Calculated properties

Compound	Symmetry	Case	Theory	Remark	Result
hydroxylated α-cristobalite SiO2(101) (single silanols, 4.9 OH/nm²)	-	band of the O-H stretch of hydrogen-bonded OH bonded to Si (one mode per cell) at the reacting site after the step Ta-O-H* + HfCl4 → Ta-O-HfCl3* + HCl (earlier: TaCl5 binds at O-H and loses Cl as HCl, then H2O replaces the grafted group's Cl with OH, releasing HCl (four times)), cell area 1.6 nm²	PBEsol	the product may have lower forms	mean length of the stretching bonds 0.995 Å
β-Si3N4	P63/m	vacancy of N next to interstitial H, on the N site with 3 Si neighbours at a mean 1.74 Å, net spin 0 μB at charge -2 and 1 μB at charge -3	HSE06	such values missed their lab check	emission width at 0 K (hole capture at charge -3) 0.63 eV
intergranular diffusion of P along the Σ5 (310)[001] symmetrical tilt boundary in fcc Ir	-	-	r²SCAN	this method missed its lab check	energy of the substitutional P above the most stable state of P there 0.72 eV; energy of the P interstitial or interstitialcy above the most stable state of P there 0.00 eV
amorphous mixed oxide of indium, gallium and zinc in the atomic proportions 3:2:1	-	Zn atom (bonded to 6 O at 2.08 to 2.47 Å), pristine, quenched model 5	r²SCAN	such values missed their lab check; a learned potential made the glass	quadrupole coupling C_Q of ⁶⁷Zn 20.1 MHz; field-gradient asymmetry η 0.19
Mg-doped polar orthorhombic Hf0.75Zr0.25O2 (Pca2₁) with Mg on 6.25% of cation sites and charge-compensating vacancies on 3.12% of O sites	-	fully relaxed, one Hf23Zr7Mg2O62 SQS, uniform switching through the tetragonal P4_2/nmc structure	PBEsol	the same calculation in r2SCAN+rVV10 missed its lab check; real films switch at far lower fields	intrinsic coercive field from the path's steepest slope (forward) 11.6 MV/cm; intrinsic coercive field from the path's steepest slope (backward) 10.3 MV/cm
aminated monoclinic HfO2(001), with 3.8 bridging NH2 and 3.8 bridging OH per nm²	-	surface Hf atom (bonded to 6 O; 1.7 Å below the adsorbate-free surface's top heavy atom) beside reacted O3 (split into HO2 (with H from the slab, on Hf) and H2NO (with NH2 from the slab, with no bond to the surface)), coverage 0.95 per nm²	r2SCAN ΔSCF on r2SCAN+rVV10 geometries	its lab check passed, but had no case like this; the surface is metastable, as it has a lower form; other products may be lower; less sure for a transition metal in a compound	core-level Hf 4f7/2 binding-energy shift (relative to the substrate's own line) 0.04 eV; initial-state part of the Hf 4f7/2 shift (relative to the substrate's own line) -0.17 eV; final-state (screening) part of the Hf 4f7/2 shift (relative to the substrate's own line) 0.21 eV
monoclinic ZrO2	P21/c	Nb on Zr's site next to a vacancy of O, charge 0, spin 1/2, on the O site with 4 Zr at a mean 2.21 Å, about C1 symmetry	PBEsol on HSE06 geometries	-	net spin on all the Nb atoms 0.63 electrons; net spin on all the O atoms 0.23 electrons; net spin on all the Zr atoms 0.14 electrons
MgZnO2 (Pmc2₁) with 6.25% W substitution for Mg (1.3×10²¹ cm⁻³)	-	ordered alloy, periodic array of neutral dopants, at the undoped r2SCAN lattice, site symmetry m	r²SCAN	not checked against measurements; another form is close in energy, and other methods may prefer it	mean nearest-neighbor distance of W 2.031 Å; shortest nearest-neighbor distance of W 1.924 Å; longest nearest-neighbor distance of W 2.327 Å; displacement of W from the lattice site 0.40 Å; magnetic moment per dopant 2 μB; mean nearest-neighbor distance of the replaced atom in the undoped host 1.964 Å
HF2⁻ attack on Si(SiH3)3-H (a cluster representing silicon) with Si–H cleavage in water	-	without additional explicit water molecules, etchant 1 mol L⁻¹, associative route	LC-ωPBE-D3(BJ)/SMD//B3LYP-D4	this method missed its lab check; with so few waters the separated reactants lie too high, so the etchant seems too reactive	Gibbs energy of the reactant complex relative to the separated reactants (25 °C) 30.7 kJ/mol; Gibbs energy of the first transition state relative to the separated reactants (Si-F forms, 25 °C) 90.9 kJ/mol; Gibbs energy of the intermediate relative to the separated reactants (adduct, 25 °C) 65.6 kJ/mol; Gibbs energy of the second transition state relative to the separated reactants (Si-H breaks and H transfer, 25 °C) 83.4 kJ/mol; Gibbs energy of the product complex relative to the separated reactants (25 °C) -29.6 kJ/mol
surface reaction CH3CH(CH3)OH_ads → CH3CH(CH3)O_ads + H_ads on Ru(0001) with 2.9 × 10¹⁴ cm⁻² of preadsorbed CH2CHCH2	-	surface cell area 1.02 nm²	harmonic transition-state theory on r2SCAN+rVV10//rev-vdW-DF2	the same calculation in rev-vdW-DF2 missed its lab check on clean surfaces' barriers; any barrier to entering the layer is left out; may be too fast, as any rise to the separated fragments isn't counted	log10 of the reaction probability per collision from the gas (300 °C, if the layer doesn't block it) -0.1
H_i in a-In-Al-Zn-O (In:Al:Zn = 3:1:2)	-	154-atom model no. 5	DD-PBE0	a learned potential made the glass; not checked against measurements	transition level below conduction band (+1/-1, between each charge's most stable site, counting only the hydride at -1) -0.54 eV; transition level below conduction band (+1/-1, between each charge's most stable site) -0.23 eV
HF-induced rupture of the Si-O linkage in the Si(C6H5)(OH)2-OSiH3 cluster (a model of a low-k film or a silane monolayer) in aqueous solution	-	plus 3 explicit H2O, etchant conc. 1 M, proceeding associatively	r2SCAN-D4/SMD//B3LYP-D4	this method missed its lab check	Gibbs energy barrier at 25 °C (largest rise from the reactants or any minimum reached first) 47.3 kJ/mol; log10 of the Eyring rate per bond in s⁻¹ (25 °C, 1 mol/L of etchant) 4.5
an extra Zn atom in borophosphosilicate glass with three B and two P to 14 Si	-	charge +1, mean over cells' lowest sites	r²SCAN	the glass is a bond-switching model	Bader charge of Zn 0.83 e; net spin moment 1 μB
GeSe (amorphous)	-	reaction Ge-Se + HCl → Ge-Cl + H-Se of one molecule with one Ge-Se bond, at one 2.48 Å bond picked for a low product, with the attacked Ge bonded to 2 Se and 2 Ge, and the leaving Se to 2 Ge at an angle of 86° to the bond	r2SCAN+rVV10	a learned potential made the glass; other bonds change too; the molecule splits at another bond first	zero-point correction to the reaction energy (from the free gas and the empty glass) 0.06 eV
clean AlN(10-10)	-	surface N atom (bonded to 3 Al, and to Al of the adsorbate; 0.1 Å above the adsorbate-free surface's top heavy atom) beside reacted AlMe2(OiPr) (split into C4H10AlO (on Al and N) and CH3 (on Al)), θ = 0.59 nm⁻²	r2SCAN+rVV10	other products may be lower	shortest bond length N-Al 1.84 Å; longest bond length N-Al 1.96 Å; bond length N-Al (to the adsorbate) 2.15 Å
Si0.25Ge0.75(001)-(2×1) with H background coverage around the reaction site, fully strained to Si (−3.0%)	-	reaction Cl* + H* → HCl(g) (recombinative desorption) at neighbouring atoms of two dimers in one row (Si-Cl and Si-H), 2.36 nm² surface cell	HSE06-D3(BJ)//r2SCAN+rVV10	not checked against measurements; one random arrangement of the alloy	reaction energy (to the separated products) 3.23 eV